We ran HSE06 on the complex formed by a magnesium atom occupying a silicon lattice site and a nitrogen atom occupying a carbon lattice site in 4H-SiC (4H polytype, charge +1, spin 1, on the hexagonal site of C and the quasi-cubic site of Si, about Cs symmetry, nucleus: Si with 4 C at 1.87 to 1.90 Å, 1.87 Å from the atom with the most spin, mean of 2 alike) (remark: the isotropic part lacks core polarization) and found that its eigenvalue of A(²⁹Si) closest to zero is 10.2 MHz, its ²⁹Si hyperfine parameter A2 (principal values ordered by magnitude) is 12.3 MHz and its largest-magnitude principal value of the ²⁹Si hyperfine tensor is 12.5 MHz.
We ran HSE06 on the complex formed by gallium at a substitutional site and manganese in an interstitial position in diamond cubic Si [Fd-3m, no. 227] (charge +1, spin 5/2, about C3v symmetry, nucleus: Si with 4 Si at 2.35 to 2.36 Å, 4.62 Å from the atom with the most spin, mean of 3 alike) (remark: the isotropic part lacks core polarization) and found that its eigenvalue of A(²⁹Si) closest to zero is -1.23 MHz, its ²⁹Si hyperfine parameter A2 (principal values ordered by magnitude) is -1.30 MHz and its largest-magnitude principal value of the ²⁹Si hyperfine tensor is -2.05 MHz.